InGa3S5 (P1, No. 1) | r2SCAN+rVV10 | magnetic moment per atom 0.00 Bohr magnetons per atom
Hf2RhPdSnAs (R3m, No. 160) | DFT (r2SCAN) | volume 19.8 Å³ per atom
chalcopyrite TlCuS2 (I-42d, No. 122) | hybrid DFT (HSE06) | magnetic moment per atom 0.00 Bohr magnetons per atom
Er6Pd2Pt (10-11) surface (P-62m, No. 189) | r2SCAN+rVV10 | specific surface energy 1.39 J/m²